Calculated properties

* HfZrTa2Te8 in P-3m1, neutral Te interstitial, 36-atom cell: vdW-DF (remark: doubtful: the cells may differ in a second way, such as a distortion that only some of them made, so their differences needn't come from the stated change) N(E) within ~0.4 eV of EF 0.434 states/eV per atom
* La3Ir7Pd2 in C2/m: r2SCAN N(E) within ~0.4 eV of EF 0.771 states/eV per atom
* CaCu2As2 in P4/nmm: r2SCAN unit-cell parameter a 4.153 Å, cell length c 10.20 Å, mass density 5.983 g/cm³, mean NN distance 2.566 Å, min. internuclear distance 2.365 Å
* VIn7Se8 in Cm, pair in the far arrangement: r2SCAN+D3(BJ) shortest V–V distance 5.341 Å
* YMo2Si2C in P4/mmm: r2SCAN unit-cell parameter a 4.204 Å, cell length c 5.284 Å
* Hg2SiS4 (100) in I-42m, film 8.7 angstroms in thickness: HSE06 VBM depth below vacuum 6.92 eV
* La3Ni7Cu2 (100) in C2/m, film 4.1 angstroms in thickness: SevenNet-0 (machine-learned potential) surface energy σ 1.15 J m⁻²
* monoclinic AlNbO4, cadmium substituting for niobium (Cd_Nb), doped with 25% cadmium: DD-r2SCANH theoretical ε(lowest unoccupied) − ε(highest occupied) 3.373 eV, M_tot per cell 3 μ_B, maximum spin magnetic moment on a single atom 0.940 μ_B
* La3Al4Sn2 in C2/m: optB88-vdW N(E) within ~0.4 eV of EF 0.408 states/eV per atom
* Pd5CuSn2 in Pbam, neutral nitrogen interstitial (N_i), 32-atom supercell: r2SCAN displacement d_max of the most displaced host atom 0.324 Å
* CdHgSSe (11-20) in P3m1, film 8.5 angstroms in thickness: LAK VBM depth below vacuum 6.03 eV
* Ti4TaNb3C8 in C2/m, neutral titanium monovacancy (V_Ti) (site 2 of 2), pure-element reservoirs, 48-atom supercell: HSE06 (remark: doubtful: it includes the strain energy of another functional's geometry) defect formation energy 6.98 eV
* zircon (ZrSiO4), silver substituting for zirconium (Ag_Zr), substitution level 1/6: r2SCAN substitutional energy 15.05 eV
* AuCu2Sn4, thin film exposing the (0001) face, ca. 9 Å thick, in the ordered crystal's own setting, outermost Sn sites occupied by Pb: r2SCAN N(E) within ~0.2 eV of EF 0.422 states/eV per atom
* Ru3Co (0001) in P6_3/mmc, film 8.3 angstroms in thickness: mBEEF N(E) within ~0.2 eV of EF 1.090 states/eV per atom
* 1T-NbS2 in P-3m1, Si substituting for S, 1 in 18: r2SCAN+D3(BJ) N(E) within ~0.4 eV of EF 0.487 states/eV per atom